Computed values

We ran r²SCAN on an O atom (bonded to 3 Ga; 3.58 Å from the defect) at interstitial H (charge -1; as H on metal; nearest metals Zn at 1.6 Å, Zn at 1.7 Å, In at 3.2 Å, In at 3.4 Å and Zn at 3.4 Å) in low-density amorphous InGaZnO₄ (5.53 g/cm³) (remark: not checked against measurements; a learned potential made the glass; usually not the lowest form at this charge; without the cell's charged background, about 0.2 eV higher per unit of positive charge; with the core hole its sign may differ) and found that its ΔE_B(O 1s, initial state) with respect to the pristine-film O average is 0.26 eV and its initial-state O 1s core-level binding energy shift relative to the same atom in the defect-free structure is 0.06 eV.